First-principles data

[r2SCAN] YFe5B2 [Immm]: energy of formation = -0.22 eV per atom
[r²SCAN+U] Rb2V3O8 [P4bm]: energy of formation = -2.46 eV per atom
[r2SCAN] Ir3Fe5 [Cmmm, No. 65]: energy of formation = -0.17 eV per atom
[r2SCAN] FeZrSi [Pnma, No. 62]: energy of formation = -0.70 eV per atom
[r2SCAN] BaHBr [P4/nmm, No. 129]: energy of formation = -1.67 eV per atom
[OFR2] PaCo3 [Pm-3m]: energy of formation = -0.29 eV per atom
[r2SCAN] Fe4YSi2 [Pnnm, No. 58], no spin: energy of formation = -0.10 eV per atom
[r²SCAN+rVV10] ZnMg3S4 [Pmn2_1, No. 31]: energy of formation = -1.47 eV per atom
[r2SCAN] CuCo2Ge2 [Pmma, No. 51]: energy of formation = -0.06 eV per atom
[r²SCAN+rVV10] Cs2TlYBr6 [Fm-3m]: energy of formation = -1.88 eV per atom
[r2SCAN] Pt8Zr [I4/mmm, No. 139]: energy of formation = -0.54 eV per atom
[r2SCAN] PbAg8Na3 [R3m, No. 160]: energy of formation = -0.05 eV per atom
[r2SCAN] Ta6Fe7 [R-3m]: energy of formation = -0.09 eV per atom
[r2SCAN] 2H-TaLiS2: energy of formation = -1.45 eV per atom
[r2SCAN] Ni4Sb [I4/m, No. 87]: energy of formation = -0.05 eV per atom
[r²SCAN+rVV10] CuYBaTe3 [Cmcm, No. 63]: energy of formation = -1.48 eV per atom
[r2SCAN] AlCuNi [Cmcm, No. 63]: energy of formation = -0.41 eV per atom
[r2SCAN] K2LiFeO3 [Cmme]: energy of formation = -1.73 eV per atom
[r2SCAN] Li3CaGa2 [C2/m]: energy of formation = -0.32 eV per atom
[r2SCAN] Ni2Ca3O7 [Cmc2_1, No. 36]: energy of formation = -2.08 eV per atom
[r2SCAN] GaTaCo2 [Fm-3m, No. 225]: energy of formation = -0.37 eV per atom
[r2SCAN] Cr2CdSeS3 [Imm2, No. 44]: energy of formation = -0.96 eV per atom
[r2SCAN] PdHfH [P4/nmm, No. 129]: energy of formation = -0.68 eV per atom
[r2SCAN] Ge3Si [P-4m2]: energy of formation = 0.01 eV per atom